Computed values

Within r2SCAN+D3(BJ), a two-dimensional structure of CdClI (space group P2_1/m) (thickness of 3 layers) is found to have a cleavage energy of 0.17 J/m².
Within r2SCAN+D3(BJ), a sheet of NbMo2Se4Te2 (space group Cm) (1 layer) is found to have a cleavage energy of 0.44 J/m².
Within rev-vdW-DF2, a two-dimensional structure of arsenic dioxide (space group Pnma) (number of layers: 1) is found to have a cleavage energy of 0.85 J/m².
Within rev-vdW-DF2, a sheet of 2H-CdI2 (space group P-3m1) (2 layers) is found to have a cleavage energy of 0.22 J/m².
Within rVV10, a two-dimensional structure of VSnS4 (space group C2/m) (thickness of 2 layers) is found to have a cleavage energy of 0.40 J/m².
A two-dimensional structure of ZrBrCl (space group P2_1/m) (number of layers: 1) was studied in r2SCAN+D3(BJ), where its cleavage energy equals 0.27 J/m².
A sheet of NbTi2Mo2S10 (space group Cm) (2 layers) was studied in rVV10, where its cleavage energy equals 0.49 J/m².
Within HSE06+D3, a two-dimensional structure of InAlS3 (space group Cmc2_1) (thickness of 3 layers) is found to have a cleavage energy of 0.22 J/m².
Within DFT (LDA), a sheet of SnZnSSe (space group R3m) (3 layers) is found to have a cleavage energy of 0.39 J/m².
Within PET-MAD-S 1.6+D3(BJ) (machine-learned potential), a two-dimensional structure of indium monosulfide (space group R-3m) (number of layers: 1) is found to have a cleavage energy of 0.32 J/m².
A two-dimensional structure of Hf2Ti2VSe10 (space group C2/m) (number of layers: 1) was studied in rVV10, where its cleavage energy equals 0.42 J/m².
Within r2SCAN+D3(BJ), a two-dimensional structure of NbWS4 (space group Cm) (thickness of 2 layers) is found to have a cleavage energy of 0.50 J/m².